Calculated properties

NiTm₂BaO₅ (space group No. 71) by r²SCAN+U shifted to the HSE06 gap (remark: 4f levels left out) => direct absorption edge (α = 1 μm⁻¹) 4.63 eV, calculated absorption onset energy minus bandgap 0.94 eV, direct absorption edge (α = 10 μm⁻¹) 5.07 eV, direct absorption coefficient at 589 nm 0.00 per μm, ideal solar cell efficiency for a 0.5 μm thick absorber with direct absorption only 0.0 %
C₄H₃N₅ (space group No. 14) by r²SCAN+rVV10 shifted to the HSE06 gap => direct absorption edge (α = 1 μm⁻¹) 4.49 eV, calculated absorption onset energy minus bandgap 0.02 eV, direct absorption edge (α = 10 μm⁻¹) 4.61 eV, direct absorption coefficient at 589 nm 0.00 per μm, ideal solar cell efficiency for a 0.5 μm thick absorber with direct absorption only 0.0 %